Compound, System, Method, Result
clean (110) surface of tungsten, "reaction Hf(NMe2)4 → C8H23HfN4* + H* (by C-H scission; Hf(NMe2)4 = tetrakis(dimethylamido)hafnium) at a full inhibitor layer of p-toluidine (bound by toluidine → C7H8N* + ½ H2; 2.0 per nm²), less one molecule per cell,, 1.48 nm² cell", r2SCAN+rVV10, "dTS(C–H), reacting atoms 1.44 Å; dTS(H–W), reacting atoms 1.83 Å; dTS(C–W), reacting atoms 2.38 Å"
clean (0001) surface of ruthenium, "reaction Hf(NMe2)4 → C8H23HfN4* + H* (by C-H scission; Hf(NMe2)4 = tetrakis(dimethylamido)hafnium) at a full inhibitor layer of methoxytrimethylsilane (bound by SiMe3(OMe) → SiC4H11O* + ½ H2; 2.5 per nm²), 1.57 nm² cell", r2SCAN+rVV10, "dTS(C–H), reacting atoms 1.61 Å; dTS(H–Ru), reacting atoms 1.89 Å; dTS(C–Ru), reacting atoms 2.77 Å"